Simulation summary

crystal	case	theory	remark	electronic energy of the product complex relative to the separated reactants [kJ/mol]
the aqueous cleavage of the Si-F bond of Si(OH)F2-F by water (helped by HF)	3 further explicit waters, etchant at 1 mol/L, associative path	ωB97M-V/SMD//B3LYP-D4	this method missed its lab check	-29.8
Si etch reaction in which HO$_{2}$⁻(aq) cleaves the Si-Si bond of the model cluster Si(SiH$_{3}$)$_{2}$(OH)-SiH$_{3}$ and retains its own O-O bond	with 3 extra explicit water molecules and 1 M etchant, via an associative route	ωB97M-V/SMD//B3LYP-D4	this method missed its lab check	-143.6
breaking of the Si–N bond of Si(OH)$_{2}$-NH by a water molecule with the aid of H$_{3}$PO$_{4}$ in aqueous medium (silicon nitride modeled as the ring cluster Si(OH)$_{2}$NH(SiH$_{2}$NH)$_{3}$)	with 3 extra explicit water molecules and 1 M etchant, via an associative route	ωB97M-V/SMD//B3LYP-D4	this method missed its lab check	-100.1
the aqueous cleavage of the Si-N bond of Si(OH)2-NH in the ring Si(OH)2NH(SiH2NH)3 (a cluster model of silicon nitride) by water	3 further explicit waters, in pure water, associative path	ωB97M-V/SMD//B3LYP-D4	this method missed its lab check	-67.4
the aqueous cleavage of the Si-N bond of Si(OH)3-NHBH2 (a cluster model of SiBN) by HF2⁻	3 further explicit waters, etchant at 1 mol/L, associative path	ωB97M-V/SMD//B3LYP-D4	this method missed its lab check	-110.0
cleavage of the Si-N bond in Si(NHSiH$_{3}$)$_{3}$-NH$_{2}$ (Si3N4 cluster model) by aqueous HF in the presence of HCl	3 extra explicit H2O, [preassociated etchant] = 1 M, associative mechanism	ωB97M-V/SMD//B3LYP-D4	this method missed its lab check	-183.9
Si-O bond breaking by OH⁻(aq) in SiO$_{2}$ modeled as a Si(OH)$_{3}$-OSi(OH)$_{3}$ cluster	with 6 extra explicit water molecules and 1 M etchant, via an associative route	ωB97M-V/SMD//B3LYP-D4	this method missed its lab check	-109.0
aqueous Ti-O scission with H$_{3}$PO$_{4}$ as the etching species (TiF$_{3}$-OTi(OH)$_{3}$ cluster for TiO$_{2}$)	plus 3 explicit H2O, etchant conc. 1 M, route beginning with attachment of the incoming group to the metal	ωB97M-V/SMD//B3LYP-D4	this method missed its lab check; includes the metal's uptake of water; the metal may hold too few waters; forms with a further bridge, which can be much lower, were left out	-70.4
H$_{3}$PO$_{4}$-mediated Si–N bond cleavage in the Si(NH$_{2}$)$_{2}$F-N(SiH$_{3}$)$_{2}$ cluster model of SiN_x in water	with 3 extra explicit water molecules and 1 M etchant, via an associative route	ωB97M-V/SMD//B3LYP-D4	this method missed its lab check	-168.1
aqueous cleavage of the Ge-Ge bond of Ge(OGeH3)3-GeH3 (a cluster model of germanium under its native oxide) by water	microsolvated by 3 additional waters, in pure water, associative channel	ωB97M-V/SMD//B3LYP-D4	this method missed its lab check	-33.3
aqueous Si–C bond cleavage in the low-k SiCOH model cluster SiF$_{3}$–CH$_{3}$ by H2O with the assistance of ethylenediamine	with 3 extra explicit water molecules and 1 M etchant, via an associative route	ωB97M-V/SMD//B3LYP-D4	this method missed its lab check	-182.9
breaking of the germanium-germanium bond in GeH$_{2}$(OH)-GeH$_{3}$ (a molecular model of germanium) by the OH⁻ ion in water	with 3 extra explicit water molecules and 1 M etchant, via an associative route	ωB97M-V/SMD//B3LYP-D4	this method missed its lab check	-44.4